Simulation summary

optB88-vdW//r²SCAN+rVV10 run on clean (0001) facet of Ru, reaction Ru(dmbd)(CO)3 → Ru(dmbd)(CO)2* + CO* (Ru(dmbd)(CO)3 = tricarbonyl(2,3-dimethylbutadiene)ruthenium) at a full inhibitor layer of acetic acid (bound by AcOH → C2H3O2* + ½ H2; 7.6 per nm²), cell footprint 1.57 nm² (remark: not checked against measurements; a surface atom is drawn up, over an unknown barrier; other bonds change too; the inhibitors move aside, over an unknown barrier; the top may be a constrained point on the way into the layer) finished: transition-state energy (relative to the separated reactants) = 4.57 eV